Simulation summary

## AgCoPdO4 in Imma
r2SCAN+U results
volume: 11 Å³/atom

## Zr2Pt9Cu in P4/mmm, No. 123
DFT-r2SCAN results
remark: metallic, and in good metals electrons carry most of the heat
bulk over shear modulus: 2.74
longitudinal sound speed: 4.47 km/s
transverse sound speed: 2.22 km/s
mean sound speed: 2.49 km/s
Debye temperature: 296 K
minimum lattice thermal conductivity: 0.79 W/(m K)